Simulation summary

[DFT-PBEsol] HfO2(1 1 0) surface (Pca21), 7.2 Å film: E_vac − E_CBM = 1.93 eV [expt.: HfO2 (phase not stated): electron affinity = 2.5 eV]
[DFT-PBEsol] chalcopyrite CuGaTe2(1 1 0) surface (I-42d), 8.5 Å film: E_vac − E_CBM = 3.92 eV
[DFT (LDA)] ZnWN2(11-20) surface (P63/mmc), 5.8 Å film: E_vac − E_CBM = 4.20 eV
[rVV10] TaMoReSe6 (Cm), two-dimensional structure, 3 layers (remark: doubtful): E_vac − E_CBM = 4.35 eV